Compound & Case & Functional & Remark & Net Ni growth per cycle (100 °C) [atoms/nm²] \\
\hline
Ni(tmeda)Cl2/H2 thermal ALD of Ni on Ni(111) & doses: 10 Pa for 2 s then 100 Pa for 10 s, with 5 s purges, tmeda: tetramethylethylenediamine & a mean-field microkinetic model on optB88-vdW//rev-vdW-DF2 (worse than guessing on published processes) & this model missed its lab check; the model has no sink for the precursor's carbon, so any that stays limits growth; no growth of Ni; that may be false, as this functional puts deposition too far uphill & 0.0092 \\